Simulation summary

According to SevenNet-l3i5 (machine-learned potential), Sr2HfZrO6 [I4/m] (remark: without LO-TO splitting) has a maximum zone-center phonon frequency (no LO-TO splitting) of 794 cm⁻¹.
At the HSE level, trigonal indium aluminum arsenide (In2AlAs3) [P3m1] shows a calculated band gap of 0.87 eV.
According to GGA-PBEsol, orthorhombic cadmium zinc oxide (CdZn2O3) [Imm2] ((001) in-plane biaxial strain of +3%) has a volume of 13.2 Å³ per atom.
According to GGA-PBE, trigonal LaYS3 (lanthanum yttrium sulfide) [P3m1] (+1.2% uniaxial strain parallel to [0001]) has a mean ε_trans of -0.370 %.
At the GGA-PBEsol level, CeB6 [Pm-3m] shows a largest atomic spin magnetic moment of 0.512 μ_B. As measured, it has an ordered moment of 0.7 μB (CaB6 type, for Ce, 1.3 K).
According to PBE+D3(BJ), hexagonal aluminum tantalum selenide (AlTaSe4) [P-6m2] has a volume of 20.9 Å³ per atom.
According to vdW-DF-cx, TiIn3O6 [R3] has a volume of 12.6 Å³ per atom.
According to LAK, monoclinic Zr5CN4 [C2/m] ((001) in-plane biaxial strain of +3%) has an electronic DOS in a window of about ±0.2 eV centered on the Fermi energy of 0.296 states/eV per atom, an E(ε) − E(0) of 33.03 meV/atom and an average in-plane stress (σxx + σyy)/2 (tensile > 0) of 13.63 GPa.
At the r²SCAN level, trigonal YScIn2Al2N6 [P3m1] shows a calculated direct band gap of 2.428 eV.
At the PBE+D3(BJ) level, Co5MnO12 [C2/m] shows a mass per unit volume of 4.906 g cm⁻³, an average nearest-neighbour interatomic distance of 1.874 Å, a unit-cell parameter a of 4.870 Å, a b of 8.436 Å, a cell parameter along the c axis of 9.071 Å and a conventional unit cell angle β of 100.3 degrees.
According to WC, trigonal Hg3Zn3SeTe5 [P3m1] has an E_form of -0.20 eV per atom.
According to rSCAN, cubic La-Hg compound LaHg [Pm-3m] (keeping the LaZn lattice) has a calculated band gap of 0.00 eV.
At the GGA-PBEsol level, a sheet of Sc2SeTe2 shows a min. optical phonon freq. at Γ (imag. as negative) of 54.09 cm⁻¹.
At the GGA-PBEsol level, orthorhombic tin germanide (Sn5Ge11) [Pmm2] (+1.5% (010) biaxial strain, out-of-plane dimension fixed) shows an electronic DOS in a window of about ±0.4 eV centered on the Fermi energy of 0.085 states/eV per atom, an E(ε) − E(0) of 4.994 meV/atom and an average in-plane stress (σxx + σyy)/2 (tensile > 0) of 1.924 GPa.
According to PET-OMat-S (machine-learned potential), tetragonal La-Re-Zn compound LaReZn2 [P4/mmm] (remark: without LO-TO splitting) has a maximum zone-center phonon frequency (no LO-TO splitting) of 249 cm⁻¹.
According to LDA, L12 ThRh3 has an electronic DOS in a window of about ±0.2 eV centered on the Fermi energy of 0.826 states/eV per atom, a mean magnitude of the group velocity on the Fermi surface of 4.686 10⁵ m/s, a G_VRH of 91.79 GPa, a Young's modulus (Voigt–Reuss–Hill average) of 240.2 GPa, a stiffness matrix element C11 of 314.6 GPa and a stiffness matrix element C12 of 156.2 GPa.